{"compound": "wurtzite AlN with Zn on 25% of the cation sites and Zr on 25% of the cation sites", "system": "stress-free, one quasi-random Al24Zn12Zr12N48 cell, uniform polarization reversal through the layered hexagonal structure", "method": "r2SCAN+rVV10", "remark": "not checked against measurements", "activation barrier for ferroelectric switching [meV per formula unit]": 124.3, "energy difference between the reversed and initial states at fixed dopant positions [meV per formula unit]": -4.3, "Ps along c (ΔP/2) [μC cm⁻²]": 108.3}
{"compound": "polar o-ZrO₂ with 6.25% of the cations replaced by Cd and 3.12% of the O sites left vacant as compensation", "system": "fully relaxed at zero stress, one Zr₃₀Cd₂O₆₂ special quasirandom structure, uniform switching path that exchanges the polar and spacer layers", "method": "r2SCAN+rVV10", "remark": "not checked against measurements", "activation barrier for ferroelectric switching [meV per formula unit]": 49.7, "energy difference between the reversed and initial states at fixed dopant positions [meV per formula unit]": 39.5, "Ps along c (ΔP/2) [μC cm⁻²]": 47.9}
{"compound": "wurtzite-type GaN with scandium substituted on 50% of the cation sites", "system": "(0001) layer under equibiaxial strain of +1%, one Ga₂₄Sc₂₄N₄₈ special quasi-random cell, domain-wall-free polarity inversion through the h-BN-like layered structure", "method": "LDA", "remark": "not checked against measurements", "activation barrier for ferroelectric switching [meV per formula unit]": 102.5, "energy difference between the reversed and initial states at fixed dopant positions [meV per formula unit]": 2.0}
{"compound": "Pca2₁ HfO₂ with Al on 12.5% and Ta on 12.5% of the cation sites", "system": "fully relaxed at zero stress, one Hf₂₄Al₄Ta₄O₆₄ special quasirandom structure, uniform switching path that exchanges the polar and spacer layers", "method": "r2SCAN+rVV10", "remark": "not checked against measurements", "activation barrier for ferroelectric switching [meV per formula unit]": 16.1, "energy difference between the reversed and initial states at fixed dopant positions [meV per formula unit]": 6.3, "Ps along c (ΔP/2) [μC cm⁻²]": 36.7}